First-principles data

| Compound | Symmetry | observed | Theory | Remark | Formation energy [eV/atom] |
|---|---|---|---|---|---|
| F8SiSr2 | C2/m | - | hybrid DFT (HSE06) | - | -3.76 |
| Mo2ReSe8Ta | Pmm2 | - | DFT (LDA) | doubtful: it includes the strain energy of another functional's geometry | -0.62 |
| Au6NiPd | I4/mmm | - | DFT (LDA) | doubtful: it includes the strain energy of another functional's geometry | 0.02 |
| GaO | Immm | - | PBEsol+D3 | doubtful: it includes the strain energy of another functional's geometry | -1.61 |
| FePt2Zn | P4/mmm | - | SevenNet-0 (machine-learned potential) | - | -0.27 |
| Y3PdIn2Al3 | P-62m | - | hybrid DFT (HSE06) | doubtful: it includes the strain energy of another functional's geometry | -0.77 |
| Ag3Mg4Rh2 | P-3m1 | - | DFT (LDA) | doubtful: it includes the strain energy of another functional's geometry | -0.31 |
| Cu2Ga3In3P4S4 | I222 | - | DFT (PBEsol) | - | -0.41 |
| breyite (CaSiO3) | P-1 | formation enthalpy -1630 kJ/mol (wollastonite, 298 K) | DFT (r2SCAN) | - | -3.29 |
| Al5NP4 | I-4 | - | MACE-MPA-0+D3(BJ) (machine-learned potential) | - | -0.70 |
| Pb4SSe4Sn | C2/m | - | MACE-MPA-0 (machine-learned potential) | - | -0.54 |
| CdHgMg3SeTe4 | P1 | - | DFT (r2SCAN) | - | -0.84 |
| As3SbSe6 | Pmc21 | - | SOGGA | doubtful: it includes the strain energy of another functional's geometry | -0.12 |
| Br6Hg2NaRb | R-3 | - | DFT (PBEsol) | - | -1.07 |
| HfN4Sc4 | R-3m | - | DFT (r2SCAN) | - | -1.92 |
| Br6CaHf | Pmma | - | r²SCAN+rVV10 | doubtful: it includes the strain energy of another functional's geometry | -1.92 |
| Al3V2 | P4/m | - | hybrid DFT (HSE06) | doubtful: it includes the strain energy of another functional's geometry | -0.29 |
| C2TeY4 | R-3m | - | vdW-DF3-opt1 | doubtful: it includes the strain energy of another functional's geometry | -0.69 |
| Rh4Cu | R-3m | - | hybrid DFT (HSE06) | doubtful: it includes the strain energy of another functional's geometry | 0.03 |
| WMo3ReS10 | Cm | - | r²SCAN+D3(BJ)-ATM | - | -0.92 |
| HfAu5 | Cmmm | - | r²SCAN+D3(BJ) | - | -0.27 |
| CoFeNi6 | Fm-3m | - | rVV10 | doubtful: it includes the strain energy of another functional's geometry | -0.01 |
| Ag4Br4S3Sr4Te | I4mm | - | BEEF-vdW | doubtful: it includes the strain energy of another functional's geometry | -1.27 |
| Ca4Cu2SO5 | C2/m | - | DFT (PBEsol) | - | -2.08 |
| Ba3Ga2Pd2 | Immm | - | hybrid DFT (HSE06) | doubtful: it includes the strain energy of another functional's geometry | -0.60 |
| CdMg2Se3 | Cc | - | DFT (PBEsol) | - | -1.00 |
| AgLi4Lu | P6/mmm | - | SOGGA | - | 0.04 |
| HfPt2Si2Ta | Pmn21 | - | r²SCAN+SOC | - | -0.93 |
| Ag2IrCu21 | P2/m | - | DFT (r2SCAN) | - | 0.06 |
| AgAuLa3 | Cmcm | - | DFT (r2SCAN) | - | -0.44 |
| As6CsHg4Mg4Rb | Fmmm | - | DFT (r2SCAN) | - | -0.46 |
| Cs3KN8V4 | P-4m2 | - | hybrid DFT (HSE06) | - | -0.84 |